α-cristobalite SiO2(101) with 4.9 single silanols per nm², band of the antisymmetric Mo-C stretch of C bonded to Mo and O (mixed with the skeletal bend at C bonded to Mo and O; skeletal bend at Mo bonded to five C and O; 3 modes per cell) at the reacting site after the step Mo(CO)6 → Mo(CO)5* + CO, 1.6 nm² cell by PBEsol (remark: such values missed their lab check in r2SCAN+rVV10; the product may have lower forms; less sure, as it couples to atoms that were held) → intensity-weighted average harmonic wavenumber 383 cm-1